Relaxed structures from a DFT study of an extra S atom in amorphous TiN

They can include metastable forms, forms that only their symmetry keeps from distorting, and reference structures, such as a clean host or a free molecule. Many lattices were held, and may come from another functional. Learned potentials proposed many of the starting structures, and made any amorphous part.

A cell of the glass with one added S atom (60 N, 1 S and 60 Ti atoms), relaxed in r2SCAN:
121
Lattice="11.0382 0.2259 -0.02 0.2262 10.638 0.0944 -0.0245 0.095 10.9159" pbc="T T T"
Ti 9.158 3.561 0.028
N 3.452 0.61 0.059
N 7.31 8.783 0.177
Ti 5.533 9.847 0.192
Ti 9.21 7.736 0.317
Ti 6.476 4.448 0.394
N 2.186 4.114 0.517
N 10.247 5.804 0.501
N 5.151 2.999 0.642
Ti 3.239 7.842 0.726
N 9.704 9.657 0.717
Ti 1.367 5.782 0.927
N 1.605 8.833 0.918
Ti 10.039 0.943 0.976
Ti 6.461 7.124 1.068
Ti 1.829 0.092 1.238
N 10.655 2.975 1.33
N 7.925 3.82 1.597
Ti 3.872 4.458 1.561
Ti 4.06 1.622 1.754
N 4.938 8.301 1.775
N 5.762 0.397 2.027
N 2.982 6.363 2.001
N 8.169 6.793 2.021
Ti 7.892 10.07 1.978
Ti 6.672 2.265 2.124
N 5.631 5.368 2.059
Ti 11.081 8.98 2.151
Ti 1.336 3.237 2.349
N 8.448 1.208 2.384
Ti 9.988 5.905 2.425
N 0.426 10.642 2.666
N 0.849 5.034 2.811
Ti 9.495 2.855 2.893
N 3.003 0.359 2.996
N 3.267 3.27 2.994
Ti 7.384 5.112 3.077
Ti 4.591 6.665 3.142
Ti 4.787 9.784 3.071
N 10.551 7.526 3.326
Ti 1.85 6.54 3.778
Ti 8.671 7.981 3.833
N 9.305 4.687 3.892
Ti 9.876 10.776 3.908
N 0.565 2.374 4.045
N 6.79 3.133 4.13
Ti 4.944 3.649 4.109
N 1.855 8.469 4.113
N 7.9 9.782 4.068
Ti 1.709 10.379 4.304
Ti 7.243 1.057 4.385
S 6.588 6.981 4.573
Ti 2.535 2.455 4.664
Ti 0.204 4.316 4.694
N 3.587 6.229 4.862
N 8.988 1.716 5.004
N 5.015 9.393 4.963
Ti 11.009 8.404 5.205
Ti 8.525 3.635 5.423
N 0.82 6.133 5.357
N 4.37 2.37 5.502
Ti 3.37 8.365 5.468
N 11.015 10.483 5.472
Ti 10.799 1.977 5.74
Ti 6.845 9.277 5.742
N 9.183 7.662 5.812
Ti 4.253 0.42 5.944
N 2.05 3.665 6.122
Ti 5.175 5.698 6.118
N 6.392 0.649 6.249
N 2.69 10.107 6.209
Ti 6.219 2.721 6.437
N 10.272 4.071 6.422
Ti 2.478 5.708 6.554
N 7.167 4.576 6.705
Ti 7.778 6.502 6.689
Ti 10.659 6.222 6.826
Ti 8.37 0.493 7.021
N 0.309 8.035 7.164
N 3.1 7.596 7.312
Ti 0.693 10.057 7.319
Ti 3.691 3.101 7.377
N 0.651 1.406 7.577
N 6.093 6.833 7.609
N 8.453 2.302 7.663
Ti 0.814 3.431 7.725
N 4.023 5.088 7.856
N 3.885 0.807 8.014
Ti 3.489 9.44 8.037
N 7.678 9.358 7.969
Ti 8.895 4.259 8.072
Ti 9.541 8.386 8.148
N 1.1 5.505 8.162
N 9.067 6.304 8.229
Ti 6.022 10.53 8.235
N 5.524 2.923 8.324
Ti 6.093 4.91 8.561
N 10.023 10.376 8.568
Ti 1.454 7.547 8.688
Ti 4.37 6.94 8.806
Ti 10.121 1.666 8.975
N 1.856 9.541 9.011
Ti 2.05 0.944 9.136
N 2.473 2.913 9.106
Ti 7.239 2.257 9.224
Ti 6.826 7.908 9.221
N 5.05 8.944 9.246
N 10.469 3.726 9.348
Ti 2.551 4.882 9.41
Ti 10.575 5.882 9.542
N 7.622 4.173 9.697
Ti 4.533 1.937 9.845
N 10.755 7.884 9.78
N 6.171 0.714 9.934
Ti 8.327 10.336 9.98
N 5.995 6.279 10.223
N 2.828 6.737 10.167
Ti 0.273 9.527 10.256
N 0.529 0.897 10.531
N 8.711 1.724 10.488
Ti 0.869 2.912 10.634

A cell of the glass after its guest was taken out (60 N and 60 Ti atoms), relaxed in r2SCAN:
120
Lattice="11.0382 0.2259 -0.02 0.2262 10.638 0.0944 -0.0245 0.095 10.9159" pbc="T T T"
N 3.492 0.556 0.099
N 7.316 8.79 0.171
Ti 5.506 9.884 0.246
Ti 9.232 7.771 0.327
Ti 6.442 4.478 0.41
N 2.192 4.149 0.545
N 10.263 5.872 0.543
N 5.068 3.046 0.651
Ti 3.264 7.856 0.716
N 9.744 9.665 0.764
N 1.628 8.833 0.869
Ti 1.804 0.129 1.039
Ti 10.077 0.968 0.987
Ti 1.363 5.828 0.961
Ti 6.448 7.154 1.073
N 10.646 3.032 1.308
N 7.883 3.825 1.601
Ti 3.868 4.485 1.598
N 5.834 0.439 1.707
N 4.959 8.389 1.798
Ti 4.055 1.594 1.939
Ti 7.939 10.121 1.947
N 3.036 6.415 2.038
Ti 6.68 2.227 2.121
N 8.129 6.775 2.091
N 5.6 5.421 2.174
Ti 11.181 9.005 2.24
Ti 1.335 3.227 2.356
N 0.403 0.096 2.504
N 8.49 1.205 2.497
Ti 10 5.979 2.469
Ti 9.387 2.999 2.756
N 0.832 5.049 2.822
N 3.284 3.316 3.018
Ti 7.404 5.129 3.08
Ti 4.636 6.824 3.198
Ti 5.289 9.79 3.202
N 10.424 7.614 3.376
N 3.484 0.482 3.58
Ti 9.953 0.409 3.745
Ti 8.512 8.055 3.709
Ti 1.894 6.469 3.777
N 7.298 9.672 3.818
N 9.302 4.702 3.944
N 1.819 8.437 4.036
N 0.588 2.335 4.076
Ti 5.039 3.69 4.066
N 6.868 3.08 4.166
Ti 1.855 10.357 4.302
Ti 7.324 1.02 4.38
Ti 2.63 2.442 4.647
Ti 0.186 4.289 4.689
N 3.619 6.125 4.866
N 5.032 8.745 4.922
Ti 10.944 8.467 5.144
N 9.012 1.605 5.187
Ti 8.526 3.594 5.446
N 0.798 6.127 5.36
N 11.168 10.504 5.433
Ti 3.297 8.239 5.467
N 4.433 2.495 5.556
Ti 4.263 0.393 5.671
N 8.705 7.936 5.67
Ti 6.817 9.135 5.69
Ti 10.85 1.98 5.8
Ti 5.227 5.684 6.099
N 6.361 0.547 6.189
N 2.057 3.599 6.168
N 2.755 10.058 6.154
N 10.288 4.044 6.449
Ti 6.232 2.642 6.465
Ti 2.498 5.631 6.545
N 7.139 4.55 6.696
Ti 7.799 6.477 6.659
Ti 10.74 6.17 6.879
Ti 8.314 0.483 7.018
N 0.165 8.005 7.118
N 3.043 7.553 7.315
Ti 0.597 10.02 7.343
Ti 3.667 2.936 7.435
N 6.111 6.898 7.492
N 0.656 1.385 7.612
N 8.401 2.296 7.683
Ti 0.814 3.429 7.757
N 4.051 5.063 7.797
N 3.825 0.815 7.936
Ti 3.444 9.449 7.944
Ti 8.877 4.242 8.084
N 9.09 6.31 8.142
N 7.661 9.405 8.077
N 1.118 5.479 8.184
Ti 9.495 8.393 8.202
Ti 5.951 10.518 8.209
N 5.498 2.914 8.34
Ti 6.076 4.906 8.542
N 9.998 10.372 8.578
Ti 1.424 7.524 8.661
Ti 4.348 6.952 8.762
Ti 10.096 1.649 9.011
N 1.826 9.537 8.957
Ti 2.028 0.939 9.076
Ti 7.209 2.269 9.245
N 2.454 2.9 9.159
Ti 6.786 7.926 9.209
N 5.026 8.936 9.151
N 10.441 3.721 9.362
Ti 2.557 4.885 9.428
Ti 10.557 5.877 9.576
N 7.592 4.192 9.699
N 10.728 7.883 9.781
N 6.117 0.715 9.878
Ti 4.534 1.971 9.935
Ti 8.297 10.34 9.974
N 2.84 6.758 10.148
N 5.96 6.29 10.208
Ti 0.248 9.506 10.264
N 0.53 0.911 10.499
N 8.661 1.72 10.528
Ti 0.869 2.956 10.634
Ti 9.096 3.648 10.927

A cell of the glass with one added S atom (60 N, 1 S and 60 Ti atoms), relaxed in r2SCAN:
121
Lattice="11.0382 0.2259 -0.02 0.2262 10.638 0.0944 -0.0245 0.095 10.9159" pbc="T T T"
Ti 6.299 4.562 0.325
Ti 9.223 7.747 0.252
N 7.216 9.036 0.33
N 3.527 0.764 0.4
Ti 3.266 7.911 0.4
Ti 5.33 10.046 0.371
N 2.191 4.018 0.496
N 10.262 5.954 0.608
N 1.582 8.801 0.705
N 9.716 9.686 0.659
Ti 1.784 0.074 0.921
Ti 10.082 1.014 0.856
N 5.138 2.986 0.885
Ti 1.347 5.747 0.861
N 10.66 3.037 1.166
Ti 6.438 7.384 1.277
N 7.847 3.932 1.475
Ti 3.827 4.49 1.561
N 4.767 8.453 1.655
N 2.923 6.382 1.829
Ti 11.146 9.046 1.952
Ti 7.898 10.1 1.98
Ti 6.678 2.37 2.13
N 5.558 5.452 2.102
Ti 4.118 1.643 2.154
N 5.878 0.434 2.299
Ti 1.306 3.24 2.291
N 8.136 7.022 2.26
N 8.518 1.345 2.357
Ti 10.033 6.277 2.543
N 0.647 10.649 2.489
Ti 9.377 3.135 2.554
N 0.816 5.057 2.765
Ti 7.448 5.258 2.935
N 3.256 3.371 3.047
Ti 4.336 6.864 3.038
Ti 4.802 9.644 3.215
N 10.95 7.821 3.474
Ti 9.927 0.458 3.605
Ti 1.693 6.62 3.684
N 2.897 8.45 3.703
N 3.374 0.589 3.765
N 9.29 4.772 3.815
N 8.697 9.67 3.786
N 0.536 2.315 3.984
N 6.758 3.035 4.084
Ti 4.952 4.031 4.096
Ti 7.396 8.211 4.099
Ti 7.29 0.871 4.252
Ti 2.021 10.066 4.314
Ti 2.625 2.395 4.606
Ti 0.177 4.273 4.579
N 3.512 6.079 4.722
S 6.194 6.144 4.75
N 5.493 9.054 4.944
N 8.951 1.552 5.147
Ti 10.132 8.699 5.065
N 11.173 10.442 5.241
Ti 8.519 3.556 5.26
N 0.965 5.897 5.325
N 4.442 2.509 5.489
Ti 3.742 8.089 5.49
Ti 4.299 0.297 5.667
Ti 10.815 1.929 5.68
N 8.343 8.192 5.972
N 2.74 9.711 6.089
N 6.365 0.497 6.157
Ti 6.219 2.522 6.197
N 2.084 3.496 6.158
N 10.285 3.981 6.316
Ti 2.67 5.584 6.408
N 7.288 4.315 6.597
Ti 7.653 6.372 6.584
Ti 6.513 8.952 6.645
Ti 10.796 6.127 6.787
N 11.081 8.147 6.891
Ti 8.28 0.43 7.021
Ti 0.677 9.823 7.099
N 3.19 7.373 7.325
Ti 3.627 2.825 7.38
N 0.629 1.279 7.457
N 3.639 0.67 7.694
N 8.48 2.178 7.701
Ti 0.803 3.364 7.679
Ti 8.923 4.089 7.941
N 3.957 4.85 7.878
N 6.307 6.857 7.876
Ti 5.907 4.553 8.048
N 9.15 6.194 7.971
Ti 3.528 9.272 7.974
Ti 5.591 0.46 8.139
N 1.108 5.396 8.105
Ti 9.358 8.381 8.095
N 5.487 2.564 8.173
N 7.464 9.634 8.328
N 9.972 10.31 8.437
Ti 1.399 7.41 8.512
Ti 1.932 0.855 8.814
N 1.801 9.436 8.818
Ti 10.077 1.577 8.915
Ti 4.417 6.734 8.903
N 2.467 2.765 9.098
Ti 7.225 2.312 9.273
N 10.457 3.662 9.254
Ti 2.554 4.773 9.393
Ti 7.662 6.159 9.36
N 7.428 4.25 9.503
Ti 6.451 8.374 9.486
Ti 10.509 5.845 9.565
N 10.698 7.839 9.654
N 4.517 8.827 9.753
Ti 0.188 9.479 10.033
Ti 8.242 10.421 10.047
N 6.023 0.874 10.085
N 2.689 6.622 10.066
Ti 4.484 2.196 10.194
N 0.552 0.851 10.379
N 8.678 1.749 10.471
Ti 0.864 2.882 10.529
N 6.05 6.592 10.505
Ti 9.076 3.737 10.8

A cell of the glass with one added S atom (60 N, 1 S and 60 Ti atoms), relaxed in r2SCAN:
121
Lattice="10.8722 -0.0837 -0.251 -0.084 10.8625 -0.0064 -0.2548 -0.0073 11.0238" pbc="T T T"
N 6.813 6.27 -0.068
Ti 5.426 4.872 0.245
N 0.043 0.602 0.352
Ti 10.044 2.583 0.435
Ti 4.34 2.127 0.548
Ti 7.044 10.586 0.517
N 3.62 4.043 0.609
N 9.062 4.424 0.603
Ti 10.351 9.228 0.559
N 2.385 10.245 0.946
N 5.3 0.353 1.014
N 8.309 1.615 0.999
N 9.308 7.592 1.21
Ti 2.301 8.386 1.159
N 6.072 3.137 1.278
N 1.263 5.641 1.277
Ti 5.291 7.695 1.294
Ti 1.896 3.764 1.374
N 2.543 1.741 1.558
Ti 7.944 6.213 1.647
Ti 0.959 0.459 2.119
Ti 7.878 3.48 2.064
N 4.859 5.892 2.059
Ti 3.688 0.052 2.349
Ti 0.062 6.661 2.317
N 10.112 10.097 2.335
N 6.879 7.718 2.589
N 7.352 10.386 2.616
Ti 8.982 0.805 2.737
Ti 6.164 1.256 2.686
Ti 4.649 3.907 2.685
Ti 2.925 6.098 2.669
Ti 8.607 8.756 2.733
N 4.233 8.954 2.654
S -0.008 2.577 2.918
N 1.498 7.733 3.033
N 2.702 4.212 3.334
N 7.861 5.201 3.309
N 4.418 1.904 3.385
Ti 2.534 2.217 3.645
N 7.739 2.3 3.629
Ti 5.937 9.249 3.614
Ti 6.019 6.255 3.756
N 1.992 10.668 3.773
N -0.082 5.574 3.923
Ti 2.851 8.759 4.114
N 9.562 8.162 4.329
Ti -0.049 9.852 4.411
N 5.497 4.369 4.453
N 5.798 0.236 4.601
Ti 9.232 6.249 4.608
N 3.44 6.803 4.551
N 9.334 0.311 4.802
Ti 7.353 3.966 4.795
Ti 0.703 3.93 4.853
Ti 1.299 6.535 5.028
Ti 7.488 0.985 5.141
Ti 3.642 4.865 5.111
N 6.083 7.81 5.141
N 1.492 2.078 5.36
Ti 5.012 2.448 5.36
Ti 2.302 0.191 5.748
Ti 10.57 1.55 5.798
N 3.542 9.374 5.942
N 10.229 3.499 6.005
N 8.065 5.392 6.128
Ti 4.382 7.57 6.11
N 1.965 4.873 6.17
N 7.031 2.539 6.288
N 0.356 10.516 6.348
N -0.168 6.502 6.463
Ti 5.066 10.638 6.457
N 3.892 1.306 6.613
Ti 7.216 8.36 6.631
Ti 0.044 8.453 6.624
Ti 9.146 10.329 6.718
N 4.352 3.966 6.815
Ti 2.558 2.891 6.853
N 7.105 10.424 6.892
Ti 8.587 3.756 7.163
N 9.128 8.386 7.18
Ti 0.491 4.973 7.5
Ti 9.137 6.372 7.497
N 9.657 1.228 7.741
Ti 3.303 5.473 7.798
Ti 7.548 1.418 7.918
Ti 3.015 9.26 7.911
N 3.628 7.408 8.034
Ti 0.927 0.026 8.256
N 6.503 7.801 8.266
N 1.087 8.721 8.258
Ti 5.406 3.703 8.413
N 4.684 10.286 8.543
Ti 3.676 1.139 8.646
N 9.811 4.506 8.562
N 1.833 2.018 8.695
N 7.356 3.36 8.849
Ti -0.054 2.736 8.924
Ti 6.51 9.789 8.867
N 1.671 5.563 9.144
Ti 10.227 8.378 9.064
N 4.56 5.187 9.355
N 9.091 6.692 9.51
Ti 5.074 7.231 9.53
N 2.406 10.524 9.454
Ti 9.464 0.349 9.638
Ti 2.011 7.449 9.562
N 7.213 0.62 9.715
N 4.791 2.401 9.719
Ti 2.548 3.738 9.756
Ti 8.069 4.969 9.943
N 8.749 9.46 10.091
Ti 0.07 5.386 10.354
Ti 7.832 7.784 10.528
Ti 6.806 2.363 10.555
Ti 3.967 9.965 10.632
Ti 1.655 1.022 10.719
N 0.64 3.358 10.702
N 5.903 8.905 10.729
N 3.47 7.855 10.887
N 0.576 8.11 10.878

A cell of the glass after its guest was taken out (60 N and 60 Ti atoms), relaxed in r2SCAN:
120
Lattice="10.8722 -0.0837 -0.251 -0.084 10.8625 -0.0064 -0.2548 -0.0073 11.0238" pbc="T T T"
N 6.868 6.24 -0.08
Ti 5.459 4.873 0.263
N 0.036 0.626 0.364
Ti 4.351 2.125 0.544
Ti 10.081 2.591 0.494
Ti 7.036 10.582 0.536
N 3.658 4.032 0.617
Ti 10.355 9.269 0.552
N 9.198 4.489 0.682
N 5.319 0.362 1.016
N 2.388 10.247 0.963
N 8.368 1.67 1.056
N 1.358 5.669 1.232
N 9.313 7.626 1.2
Ti 2.299 8.374 1.15
N 6.076 3.138 1.308
Ti 5.29 7.704 1.31
Ti 1.953 3.769 1.388
N 2.542 1.742 1.584
Ti 7.979 6.214 1.651
Ti 0.991 0.427 2.115
Ti 7.907 3.491 2.077
N 4.869 5.894 2.069
Ti 0.077 6.639 2.233
Ti 3.718 0.048 2.342
N 10.126 10.119 2.355
N 6.895 7.722 2.589
N 7.388 10.39 2.596
Ti 6.179 1.29 2.687
Ti 4.642 3.907 2.694
Ti 2.922 6.091 2.661
Ti 8.635 8.749 2.741
N 4.237 8.941 2.665
Ti 8.984 0.823 2.79
N 1.493 7.729 2.999
N 2.634 4.173 3.33
N 7.853 5.211 3.325
N 4.442 1.895 3.415
Ti 2.549 2.164 3.647
N 7.78 2.315 3.65
Ti 5.951 9.257 3.616
N -0.087 5.587 3.845
Ti 6.04 6.251 3.754
N 1.988 10.7 3.78
Ti 2.823 8.758 4.101
N 9.576 8.185 4.36
N 5.496 4.379 4.46
Ti -0.108 9.932 4.459
N 5.827 0.207 4.599
Ti 9.254 6.246 4.609
N 3.397 6.796 4.556
Ti 0.676 3.927 4.689
N 9.345 0.35 4.833
Ti 7.375 3.986 4.826
Ti 1.273 6.512 5.009
Ti 3.603 4.844 5.094
N 6.075 7.813 5.143
Ti 7.482 0.998 5.168
N 1.435 2.073 5.281
Ti 5.004 2.466 5.387
N 10.034 3.548 5.656
Ti 2.281 0.158 5.766
Ti 10.576 1.66 5.862
N 3.531 9.358 5.94
N 1.914 4.817 6.107
Ti 4.367 7.552 6.092
N 8.036 5.405 6.175
N 6.935 2.543 6.293
N -0.165 6.494 6.444
N 0.338 10.549 6.409
Ti 5.055 10.613 6.445
N 3.851 1.285 6.585
Ti 7.222 8.354 6.643
Ti 0.035 8.456 6.613
N 4.294 3.945 6.812
Ti 9.151 10.383 6.784
Ti 2.468 2.853 6.852
N 7.105 10.428 6.904
Ti 8.633 3.638 7.163
N 9.135 8.401 7.188
Ti 0.458 4.875 7.43
Ti 9.143 6.338 7.481
N 9.416 1.469 7.721
Ti 3.266 5.453 7.777
Ti 7.414 1.437 7.94
Ti 3.029 9.239 7.921
N 3.629 7.381 8.024
Ti 1.002 0.016 8.278
N 6.512 7.803 8.283
N 1.093 8.703 8.259
Ti 5.392 3.71 8.401
N 9.82 4.47 8.526
N 4.699 10.278 8.535
Ti 3.704 1.134 8.633
N 1.867 2.004 8.749
N 7.321 3.386 8.865
Ti 6.522 9.781 8.887
Ti -0.032 2.687 8.964
N 1.642 5.54 9.09
Ti 10.223 8.379 9.054
N 4.549 5.176 9.355
N 9.121 6.679 9.5
Ti 5.062 7.216 9.529
N 2.444 10.52 9.483
Ti 9.433 0.4 9.636
Ti 2.004 7.429 9.554
N 4.806 2.392 9.71
N 7.204 0.624 9.758
Ti 2.572 3.732 9.759
Ti 8.128 4.931 9.983
N 8.766 9.47 10.065
Ti 0.095 5.295 10.338
Ti 7.85 7.768 10.504
Ti 6.834 2.375 10.582
Ti 3.976 9.948 10.637
Ti 1.661 1.037 10.744
N 0.671 3.329 10.746
N 5.922 8.893 10.749
N 3.477 7.845 10.88
N 0.575 8.142 10.875

A cell of the glass with one added S atom (60 N, 1 S and 60 Ti atoms), relaxed in r2SCAN:
121
Lattice="10.8722 -0.0837 -0.251 -0.084 10.8625 -0.0064 -0.2548 -0.0073 11.0238" pbc="T T T"
N 6.938 6.13 -0.081
N 0.857 8.426 0.169
Ti 5.496 4.762 0.315
Ti 7.341 10.515 0.412
N -0.005 0.605 0.503
N 5.668 0.489 0.64
Ti 10.211 2.499 0.648
N 9.37 4.393 0.632
Ti 4.197 1.842 0.747
N 3.565 3.825 0.69
Ti 10.309 9.421 0.663
N 8.394 1.57 0.894
N 1.479 5.797 0.907
Ti 2.664 9.118 1.081
Ti 5.318 7.658 1.224
N 5.949 3.023 1.331
N 9.328 7.639 1.261
N 2.703 0.346 1.374
Ti 1.813 3.94 1.45
Ti 8.026 6.178 1.66
Ti 7.843 3.376 1.803
Ti 0.275 6.914 1.929
N 4.846 5.868 1.989
Ti 0.924 0.593 2.341
N 4.252 9.083 2.421
N 6.868 7.634 2.532
N 1.794 7.948 2.475
N 10.15 10.073 2.529
Ti 6.084 1.223 2.59
Ti 4.526 3.886 2.632
Ti 2.967 6.294 2.554
Ti 8.953 0.79 2.713
N 0.472 2.58 2.675
N 7.341 10.38 2.662
Ti 8.546 8.744 2.807
Ti 3.669 0.073 3.142
N 4.086 2.009 3.071
Ti 10.027 3.919 3.346
N 2.648 4.436 3.288
N 8.06 5.023 3.269
N 7.635 2.133 3.467
Ti 5.886 9.185 3.493
N -0.101 5.835 3.634
Ti 6.222 6.161 3.835
Ti 2.245 2.569 3.907
N 1.779 10.633 3.989
Ti 2.482 8.621 4.184
N 5.477 0.245 4.419
N 5.456 4.286 4.351
N 3.195 6.766 4.534
Ti 7.356 3.651 4.628
N 8.963 8.255 4.615
Ti -0.103 9.9 4.645
Ti 9.205 6.309 4.681
N 9.38 0.434 4.886
Ti 7.378 0.744 5.034
N 0.843 8.188 5.015
Ti 3.626 4.842 5.136
Ti 1.14 6.236 5.096
N 5.944 8.014 5.08
Ti 4.865 2.296 5.222
N 9.497 3.534 5.2
N 1.393 2.01 5.569
Ti 10.418 1.919 5.776
Ti 2.292 0.158 5.929
Ti 4.316 7.568 5.957
N 6.879 2.321 6.126
N 3.406 9.295 6.051
S 7.346 5.623 6.247
N 1.985 4.832 6.297
N 10.518 6.239 6.281
Ti 7.443 8.236 6.417
Ti 5.022 10.483 6.438
N 0.422 10.379 6.612
N 3.925 1.238 6.668
N 7.141 10.334 6.748
N 4.332 3.976 6.812
Ti 9.253 10.369 6.797
Ti 2.504 2.885 6.92
Ti 0.208 8.277 6.861
Ti 8.485 3.584 7.15
N 9.307 8.409 7.386
N 9.399 1.494 7.624
Ti 0.524 4.891 7.581
Ti 9.054 6.386 7.726
Ti 7.415 1.339 7.817
N 4.091 7.242 7.837
Ti 3.286 5.48 7.908
Ti 3.171 8.936 8.211
N 6.922 7.691 8.342
Ti 5.262 3.61 8.438
N 9.7 4.389 8.479
N 4.84 10.195 8.493
Ti 1.049 10.609 8.461
Ti 3.647 0.984 8.633
N 1.226 8.388 8.557
N 1.804 1.855 8.685
Ti 6.773 9.645 8.742
N 7.182 3.252 8.83
Ti -0.056 2.625 8.888
N 1.615 5.447 9.16
Ti 10.286 8.359 9.25
N 4.582 5.122 9.438
Ti 5.288 7.102 9.473
Ti 9.459 0.384 9.628
N 7.315 0.559 9.601
N 9.368 6.604 9.674
N 4.587 2.324 9.766
Ti 2.587 3.532 9.839
N 2.586 10.422 9.777
Ti 8.042 4.722 10.007
N 8.746 9.467 10.146
Ti 1.831 7.138 10.283
Ti -0.07 5.024 10.361
Ti 4.486 9.925 10.445
Ti 6.547 2.132 10.535
Ti 7.894 7.678 10.453
N 3.557 7.972 10.644
Ti 1.488 1.053 10.707
N 6.099 8.774 10.717
N 0.716 3.151 10.755

A cell of the glass with one added S atom (60 N, 1 S and 60 Ti atoms), relaxed in r2SCAN:
121
Lattice="10.8722 -0.0837 -0.251 -0.084 10.8625 -0.0064 -0.2548 -0.0073 11.0238" pbc="T T T"
N 6.974 6.131 -0.095
N 0.887 8.452 0.142
Ti 5.519 4.791 0.318
N 0.002 0.642 0.438
Ti 7.369 10.552 0.403
N 5.676 0.512 0.632
Ti 10.189 2.512 0.614
Ti 10.322 9.472 0.586
Ti 4.202 1.861 0.738
N 3.581 3.842 0.692
N 9.4 4.458 0.776
N 8.389 1.612 0.923
N 1.51 5.817 0.899
Ti 2.686 9.121 1.087
N 9.371 7.643 1.171
Ti 5.332 7.722 1.208
N 2.746 0.339 1.346
N 5.947 3.038 1.326
Ti 1.817 3.942 1.436
Ti 8.108 6.16 1.628
Ti 7.802 3.407 1.857
Ti 0.291 6.943 1.902
N 4.843 5.905 1.982
Ti 0.951 0.624 2.288
Ti 2.954 6.305 2.536
N 6.917 7.659 2.474
N 1.812 7.98 2.465
Ti 8.521 8.857 2.515
N 4.303 9.103 2.455
N 10.186 10.142 2.469
Ti 6.102 1.235 2.587
N 0.465 2.589 2.645
Ti 4.518 3.901 2.622
N 7.328 10.449 2.644
Ti 8.971 0.859 2.733
Ti 3.714 0.087 3.131
N 4.109 2.026 3.08
Ti 10.068 3.978 3.186
N 2.65 4.438 3.278
N 8.004 5.055 3.275
N 7.597 2.214 3.51
Ti 5.948 9.169 3.525
N -0.068 5.87 3.633
Ti 6.135 6.165 3.643
Ti 2.248 2.568 3.898
N 1.824 10.726 3.964
Ti 2.517 8.658 4.166
N 5.513 0.26 4.433
N 5.46 4.34 4.365
N 3.182 6.79 4.527
Ti -0.036 10.012 4.601
Ti 7.361 3.784 4.723
S 8.918 8.36 4.727
N 9.39 0.511 4.848
Ti 9.148 5.925 4.834
Ti 7.375 0.842 5.035
N 6.008 7.733 5.026
N 0.87 8.261 4.998
N 9.609 3.625 5.094
Ti 3.602 4.866 5.123
Ti 1.139 6.308 5.084
Ti 4.872 2.358 5.215
N 1.394 2.044 5.571
Ti 10.418 2.011 5.744
Ti 2.32 0.198 5.925
Ti 4.328 7.589 5.938
N 3.446 9.336 6.022
N 6.917 2.395 6.169
N 7.902 5.315 6.241
N 1.983 4.874 6.292
N 10.566 6.275 6.322
Ti 7.261 8.296 6.501
Ti 5.028 10.546 6.458
N 0.44 10.416 6.588
N 3.938 1.296 6.672
Ti 9.236 10.375 6.716
N 4.341 4.023 6.801
Ti 0.174 8.314 6.828
N 7.128 10.376 6.759
Ti 2.51 2.921 6.915
Ti 8.413 3.672 7.217
N 9.259 8.413 7.401
N 9.416 1.498 7.584
Ti 0.525 4.916 7.583
Ti 8.959 6.402 7.654
Ti 7.434 1.333 7.822
N 4.091 7.266 7.82
Ti 3.288 5.5 7.899
Ti 3.182 8.964 8.183
N 6.914 7.626 8.329
Ti 5.265 3.636 8.433
Ti 1.045 10.617 8.435
N 9.714 4.387 8.492
N 1.233 8.402 8.51
N 4.855 10.244 8.504
Ti 3.651 1.02 8.63
N 1.807 1.88 8.664
N 7.183 3.289 8.838
Ti 6.788 9.66 8.781
Ti -0.049 2.636 8.881
N 1.619 5.465 9.155
Ti 10.302 8.309 9.224
N 4.582 5.143 9.442
Ti 5.287 7.103 9.472
Ti 9.483 0.383 9.555
N 7.345 0.591 9.607
N 9.365 6.574 9.625
N 2.586 10.44 9.735
N 4.599 2.351 9.762
Ti 2.603 3.566 9.836
Ti 8.113 4.728 10.028
N 8.769 9.466 10.052
Ti 1.854 7.157 10.276
Ti -0.038 5.053 10.364
Ti 7.907 7.682 10.432
Ti 4.48 9.963 10.438
Ti 6.563 2.165 10.542
N 3.573 7.994 10.648
Ti 1.513 1.068 10.679
N 0.726 3.176 10.732
N 6.105 8.795 10.688
